| formula | case | method | breaking Mo-Br bond distance at the TS [Å] | bromine-silicon distance in the activated complex (bond being formed) [Å] | magnitude of the imaginary vibrational wavenumber at the saddle point, slab kept rigid [cm⁻¹] | q_ads(TS), net Bader charge [e] | ZPE correction to Ea,fwd [eV] |
|---|---|---|---|---|---|---|---|
| step MoO2Br2* + Si* → MoO2Br* + SiBr* on Mo(321) with a preadsorbed Si coverage of 5.4 nm⁻² | simulation cell of 1.11 nm² in the surface plane | rev-vdW-DF2 | 3.06 | 2.54 | 72 | -1.94 | -0.01 |